DFT results

When WC-type HfS ((11-20) in-plane biaxial strain of +2.4%, no out-of-plane cell relaxation) is calculated with PBEsol, the theoretical E_g is 0.0 eV. When HfSe (space group P-6m2) is calculated with HSE12, the theoretical E_g is 0.0 eV. We ran HSE06 on CsScSeTe (space group R3m) and found that its theoretical E_g is 1.6 eV. When CsPbIrH6 (space group P3m1) (at the lattice parameters of RbPbIrH6) is calculated with HSE06, the theoretical E_g is 3.0 eV. When ZrMo2SiC4 (space group P3m1) (+0.5% isotropic strain within the (10-10) plane) is calculated with HSE06, the theoretical E_g is 0.0 eV. When InAl3P4 (space group R3m) (on the lattice of InAl3As4) is calculated with HSE06, the theoretical E_g is 2.2 eV. We ran DD-RSH-CAM on Li2ScBS4 (space group I-4) and found that its theoretical E_g is 4.2 eV. When RbCdClBr2 (space group P21/m) is calculated with ωB97X, the theoretical E_g is 8.8 eV. When Mg2SnSe4 (space group I-42m) is calculated with DD-r²SCANH, the theoretical E_g is 3.3 eV. When InGa2BAs3P (space group Cm) is calculated with r²SCAN+SOC, the theoretical E_g is 0.3 eV. We ran rev-vdW-DF2 on Ca3SeTe2 (space group Immm) and found that its theoretical E_g is 1.6 eV. We ran LDA on Ge5Si2C (space group P3m1) and found that its theoretical E_g is 0.0 eV. We ran MS1 on La2Cd4Zn2GaSn (space group C222) and found that its theoretical E_g is 0.0 eV. We ran HSE06 on Mg2CdSe2Te (space group Cmc21) and found that its theoretical E_g is 2.8 eV. We ran LAK on TiWCN (space group Pmn21) and found that its theoretical E_g is 0.0 eV. When Al2NP (space group R3m) (-1.2% isotropic strain within the (0001) plane) is calculated with vdW-DF-C09, the theoretical E_g is 0.0 eV. When InGaPAs (space group Pmm2) (ε_[001] = -3.6%, uniaxial) is calculated with MN15, the theoretical E_g is 2.5 eV. When Sn3Te2I2 (space group C2/m) is calculated with r2SCAN, the theoretical E_g is 0.8 eV. When MgCd2SeTe2 (space group P3m1) is calculated with PBEsol, the theoretical E_g is 0.8 eV. When FrScS2 (space group P63/mmc) is calculated with HSE06, the theoretical E_g is 2.5 eV. We ran PBEsol on LiBS2 (space group I-42d) and found that its theoretical E_g is 2.2 eV. We ran N12 on Hf2ZrTiO8 (space group Cmmm) and found that its theoretical E_g is 2.5 eV. We ran AK13 on SnGeSeTe (space group P21/m) and found that its theoretical E_g is 0.9 eV. We ran HSE06 on ZnSiN2 (space group R-3m) (-0.5% uniaxial strain along [11-20]) and found that its theoretical E_g is 3.7 eV.